{"compound": "amorphous Ga-Zn oxide (Ga:Zn = 1:1)", "system": "18 O atoms (those within 4 Å of the defect) at an O vacancy with one H 2.8 Å away (charge -1; as H on metal; the missing O was bonded to 2 Ga and 1 Zn; the metals nearest to the vacant site are Ga at 1.5 Å, Zn at 1.9 Å, Ga at 2.1 Å, Zn at 3.3 Å and Ga at 3.4 Å)", "method": "r²SCAN", "remark": "not checked against measurements; a learned potential made the glass; metals trap two of the electrons; without the cell's charged background, about 0.2 eV higher per unit of positive charge", "mean O 1s binding energy shift in the initial-state approximation, relative to the same atoms without the defect [eV]": -0.20}